Q: What does transition-state theory on RPBE//r2SCAN+rVV10 give for the reaction GeH4(g) + Cl* → H* + GeH3Cl(g) (exchange with a surface group; the two bonds swap partners) at a surface Si atom on Cl-passivated Si(001)-(2×1) with +1.5% biaxial in-plane strain (in-plane supercell area 2.44 nm²) (remark: not checked against measurements)?
A: The log10 r (r in s⁻¹ per free site), from the gas phase at 1 Torr and 400 °C is -13.4, the log10 r (r in s⁻¹ per free site), from the gas phase at 1 Torr and 600 °C is -9.6, the log10 r (r in s⁻¹ per free site), from the gas phase at 1 Torr and 800 °C is -7.1 and the log10 r (r in s⁻¹ per free site), from the gas phase at 1 Torr and 1000 °C is -5.4.